Computed values

tetragonal lithium aluminum iodide (LiAlI<sub>4</sub>) in I-4, No. 82, -0.5% biaxial strain in the (100) plane / r²SCAN (remark: without LO-TO splitting) / ω<sub>max</sub>(Γ) 336 1/cm
Cd2HgZnTe4 in P3m1 / DD-RSH-CAM / calculated E<sub>g</sub> (direct) 1.240 eV
SrCu2GeSi in #107 / HISS / electronic density of states near the Fermi level (within about 0.2 eV) 0.264 states/eV per atom
LaHS2 in P21/m, -3% uniaxial strain along [100], other dimensions held / PET-MAD-S 1.6 (machine-learned potential) (remark: without LO-TO splitting) / ω<sub>max</sub>(Γ) 2665 1/cm
monoclinic Hg<sub>2</sub>Rb<sub>2</sub>SnTe<sub>4</sub> in C2/m, No. 12 / HSEsol / calculated E<sub>g</sub> (direct) 1.216 eV / directionally averaged hole effective mass (harmonic mean) 0.645 mₑ
trigonal NiO<sub>6</sub>SeSr in P312, No. 149, at 4 GPa / r²SCAN / atomic volume 11.9 Å³/atom
trigonal potassium hexachloroplumbate(IV) (K<sub>2</sub>PbCl<sub>6</sub>) in P-3m1, No. 164 / HISS+SOC / lowest zone-centre optic mode frequency (negative when imaginary) -47.83 1/cm
Sr2PdGa3 in P-6m2 / r²SCAN / atomic volume 25.3 Å³/atom
orthorhombic CoMo<sub>3</sub> in Cmmm, No. 65 / GGA-PBEsol / atomic volume 14.0 Å³/atom
tetragonal CuInO<sub>3</sub>SSr<sub>2</sub> in P4/nmm, No. 129 / GGA-PBEsol / lowest zone-centre optic mode frequency (negative when imaginary) -61.31 1/cm
trigonal Mg<sub>3</sub>Mn<sub>3</sub>Se<sub>4</sub>Te<sub>2</sub> in P3m1, No. 156, +3% biaxial strain in the (0001) plane / HSE06 (remark: not the ground state; without LO-TO splitting) / ω<sub>max</sub>(Γ) 300 1/cm
Pd5Ni in P4/mmm / HISS (remark: doubtful) / atomic volume 14.6 Å³/atom